First-principles data

harmonic transition-state theory on RPBE//rev-vdW-DF2 predicts that the reaction Ru(Me-amd)2(CO)2* → Ru(CH3NC(CH3)NCH2)(Me-amd)(CO)2* + H* on Ru(0001) precovered with 5.0 O per nm² (1.59 nm² cell, Me-amd: N,N'-dimethylacetamidinate) (remark: may be too fast, as any rise to the separated fragments isn't counted) has a base-10 logarithm of the reaction probability per incident gas molecule at 300 °C, if not blocked by the layer of -20.1.
harmonic transition-state theory on rev-vdW-DF2 predicts that chd(ads) → cyclo[CH2CHCHCHCHCH](ads) + H(ads) on O-precovered Mo(110) (10.7 O per nm²) (1.12 nm² cell, chd: 1,3-cyclohexadiene) (remark: this method missed its lab check on clean surfaces' barriers; the layer has a lower arrangement that the search missed; the layer rearranges into a higher form than its reference, and a lower one may exist; any barrier to entering the layer is left out; may be too fast, as any rise to the separated fragments isn't counted) has a base-10 logarithm of the reaction probability per incident gas molecule at 300 °C, if not blocked by the layer of 0.0.
harmonic transition-state theory on rev-vdW-DF2 gives the surface reaction HCOOH* → HCOO* + H* on the (211) face of rhodium at an initial methylcyclopentadienyl (MeCp) coverage of 1.7 nm⁻² (1.78 nm² cell) (remark: this method missed its lab check on clean surfaces' barriers; the layer has a lower arrangement that the search missed; any barrier to entering the layer is left out) a base-10 logarithm of the reaction probability per incident gas molecule at 300 °C, if not blocked by the layer of 0.0.
harmonic transition-state theory on optB88-vdW//rev-vdW-DF2 gives the reaction Ir(MeCp)(cod)* → Ir(cod)* + (MeCp)* on Ir(111) precovered with 1.2 (MeCp) per nm² (1.61 nm² cell, cod: 1,5-cyclooctadiene) (remark: the same calculation in rev-vdW-DF2 missed its lab check on clean surfaces' barriers; the path may rise further; any barrier to entering the layer is left out; only an estimate, as no saddle converged; may be too fast, as any rise to the separated fragments isn't counted) a base-10 logarithm of the reaction probability per incident gas molecule at 300 °C, if not blocked by the layer of -4.6.